Formula; Symmetry; System; Theory; Remark; Result
cristobalite-like GeSe2; I-42d; Zr on Ge's site; r2SCAN+rVV10 with HSE06 band edges; such peaks were too low in GaN; luminescence band maximum for radiative capture of a hole by the defect with charge -2 1.13 eV
MgO; Fm-3m; Ti on Mg's site; r2SCAN with HSE06 band edges; "such peaks were too low in GaN; this method missed its lab check on levels"; luminescence band maximum for radiative capture of a hole by the defect with charge +1 2.26 eV
tetragonal lead titanium oxide; -; indium substitutional on lead (In_Pb); r2SCAN with HSE06 band edges; "such peaks were too low in GaN; this method missed its lab check on levels"; luminescence band maximum for radiative capture of a hole by the defect with charge -1 0.87 eV
2H-MoS2; P63/mmc; Pt on Mo's site; r2SCAN+rVV10 with HSE06 band edges; such peaks were too low in GaN; emission peak energy for radiative electron capture in charge state 0 0.58 eV
c-boron nitride; -; interstitial aluminum (Alᵢ); r2SCAN with HSE06 band edges; "a lower state may be missing; the guest may have taken a host atom's site; such peaks were too low in GaN"; luminescence band maximum for radiative capture of a hole by the defect with charge 0 2.41 eV
InAl7N8; Cm; Au on Al's site, an ordered alloy, on the 4b site with 4 N neighbours at a mean 1.90 Å; r2SCAN with HSE06 band edges; "a lower state may be missing; such peaks were too low in GaN"; emission peak energy for radiative electron capture in charge state 0 2.14 eV
Al₃YN₄; Cm; nickel substitutional on yttrium (Ni_Y), ordered alloy; r2SCAN with HSE06 band edges; "such peaks were too low in GaN; this method missed its lab check on levels"; luminescence band maximum for radiative capture of a hole by the defect with charge -1 1.74 eV
cubic strontium titanium oxide; -; sodium substitutional on titanium (Na_Ti); r2SCAN with HSE06 band edges + a polaron self-interaction correction; "a charge may not be stable; such peaks were too low in GaN"; emission peak energy for radiative electron capture in charge state -2 1.55 eV